Calculated properties

r²SCAN run on Ti4ZnInN2 (P-6m2), -2% uniaxial strain along [1-100] finished: lowest optical phonon at the zone centre (negative if imaginary) = 78.34 cm⁻¹
GGA-PBEsol run on As1 In4 N1 P2 (Pmm2, no. 25) finished: lowest optical phonon at the zone centre (negative if imaginary) = 45.36 cm⁻¹
HSE06 run on CaLaAgGa (F-43m), on the lattice of CaLaCuGa finished: lowest optical phonon at the zone centre (negative if imaginary) = 80.28 cm⁻¹
HSE06 run on NbAuAl (P63/mmc) finished: lowest optical phonon at the zone centre (negative if imaginary) = 65.25 cm⁻¹
SevenNet-0 (machine-learned potential) run on Hf1 Y1 Zn2 (P4/mmm, no. 123) finished: lowest optical phonon at the zone centre (negative if imaginary) = 84.18 cm⁻¹
HSE06 run on ordered Cd₀.₂₅Zn₀.₇₅Se₀.₇₅Te₀.₂₅ (Cm, no. 8), +3% uniaxial strain along [001], other dimensions held finished: lowest optical phonon at the zone centre (negative if imaginary) = 37.94 cm⁻¹
MACE-MPA-0 (machine-learned potential) run on CrGeF6 (P-1), on the lattice of CuGeF6 finished: lowest optical phonon at the zone centre (negative if imaginary) = 97.46 cm⁻¹
PET-OMat-S (machine-learned potential) run on Hf1 N6 V1 Zr4 (P3m1, no. 156) (remark: not the ground state) finished: lowest optical phonon at the zone centre (negative if imaginary) = 79.02 cm⁻¹